First-principles data

We ran GGA-PBEsol on a two-dimensional structure of HfSTe (on the lattice of MoSTe) (remark: doubtful) and found that its vacuum work function is 5.1 eV. When a two-dimensional structure of In₅SbSe₉ (on the lattice of Bi5SbSe9) is calculated with GGA-PBEsol, the hole effective mass (harmonic mean over directions) is 0.494 m_0. We ran TPSS on Ta₃WC₂N₂ (Cm) and found that its DOS within ~0.2 eV of EF is 0.387 states/eV per atom. When Y₂GeSiO₇ (C2/m) (-1% uniaxial strain along [100]) is calculated with GGA-PBEsol, the lattice constant a is 10.57 Å, the b-axis length is 9.111 Å, the cell parameter along the c axis is 6.909 Å, the volumetric mass density is 4.381 g/cm³, the mean NN distance is 1.787 Å and the shortest bond length from Ge to its first coordination sphere is 1.735 Å.